r2SCAN gives orthorhombic Ga4MgPt2Sc (space group Amm2, No. 38) (remark: metallic, and in good metals electrons carry most of the heat) a ratio of bulk modulus to shear modulus of 2.63, a speed of longitudinal sound waves of 4.44 km/s, a shear wave velocity of 2.23 km/s, a Debye-averaged speed of sound of 2.50 km/s, a Debye temperature θD of 290 K and a minimum phonon thermal conductivity of 0.75 W/(m·K). r2SCAN+rVV10 predicts that monoclinic ordered Y3SbTe1.5Se0.5 (space group C2/m, No. 12) has a CIE L* of 56, an a* of 0.00, a CIELAB b* of -8 and a C* (CIELAB color) of 8. r2SCAN gives MgPd3Sn2 (space group C2/m) a formation energy per atom of -0.52 eV atom⁻¹. r2SCAN predicts that monoclinic ordered NiTe0.5Se0.5 (space group Cm, No. 8) has an unscreened Drude plasma energy of 3.20 eV, an unscreened plasma energy (minimum over polarisation directions) of 1.83 eV, a lowest-energy plasmon of 17.95 eV, a plasmonic figure of merit −ε′/ε″ at 633 nm of 0.78, a solar absorptance at zero transmittance of 36 % and a visible light transmission (VLT) through a 10 nm film of 41 %.